crystal  theory  remark  result
Mo monomer on a monolayer of Ag strained pseudomorphically to Pt(111)  GGA-PBEsol  the added element's arrangement is assumed  shortest adatom–Ag bond length at the saddle point of the hop with the lowest activation energy 2.68 angstrom; transition-state height above the clean surface's topmost atom, for the lowest-barrier hop 2.17 angstrom; Bader charge in the transition state (TS) of the easiest hop 0.45 e; adatom local spin magnetic moment, magnitude, by Hirshfeld analysis at the saddle of the minimum-barrier hop 4.27 μ_B
isolated Ir adatom on Ag(111)  r2SCAN+rVV10  -  shortest interatomic distance to Ag at the equilibrium adsorption site (lowest in energy) 2.62 angstrom; Δz from the clean surface's topmost atom, at the most stable binding site 1.92 angstrom; Bader charge q in the most favorable site -0.24 e; adatom local spin magnetic moment, magnitude, by Hirshfeld analysis at the energetically most favorable site 1.66 μ_B; energy in the hcp hollow less that in the fcc hollow 0.013 eV
Ru monomer on a monolayer of Ag strained pseudomorphically to Mo(110)  r2SCAN+rVV10  the clean slab's structure differs between functionals; the added element's arrangement is assumed  shortest interatomic distance to Ag at the equilibrium adsorption site (lowest in energy) 2.65 angstrom; Δz from the clean surface's topmost atom, at the most stable binding site 1.92 angstrom; Bader charge q in the most favorable site 0.12 e; adatom local spin magnetic moment, magnitude, by Hirshfeld analysis at the energetically most favorable site 2.70 μ_B